Calculated properties

compound & space group & case & theory & remark & result \\
\hline
β-gallium oxide & C2/m & W-on-Ga substitution (WGa), direction-averaged, octahedral Ga position, defect charge +3, N_defect = 1 x 10^20 cm^-3, carrier scattering of phonons omitted & PBEsol (partly with r²SCAN force constants) + T-matrix and Boltzmann transport & the same calculation in r2SCAN missed its lab check on dopants that give free carriers; the defect's scattering is probably a little low; the change in the bonds probably reaches beyond the atoms calculated & 300 K lattice thermal conductivity with phonon MFPs boundary-limited to 20 nm 4.33 W/(m·K); 300 K lattice thermal conductivity with phonon MFPs boundary-limited to 100 nm 5.93 W/(m·K); 300 K lattice thermal conductivity with phonon MFPs boundary-limited to 1000 nm 8.07 W/(m·K) \\
monoclinic ZrO2(-111), hydroxylated (4.5 bridging OH per nm²) & - & reaction O-H* + MoO2Cl2 → O-MoO2Cl* + HCl at a full inhibitor layer of acetylacetone (enol) (bound by Hacac + OH* → C5H7O2* + H2O; 3.0 per nm²), less one molecule per cell,, 1.33 nm² supercell & ωB97M-V//r²SCAN+rVV10 & not checked against measurements; the reference layer relaxed to a lower form & E(separated products) − E(separated reactants) -1.27 eV \\